further B atom added to Rh(111) with an existing B coverage of 23.5 atoms nm⁻² (lateral cell area: 1.57 nm²) was studied in rev-vdW-DF2 (remark: the surface itself rearranges; the layer has a lower arrangement that the search missed; the search may have missed a lower arrangement of the layer), where its shortest bond from adsorbate B to surface B equals 1.60 Å and its shortest bond from adsorbate B to surface Rh equals 2.22 Å.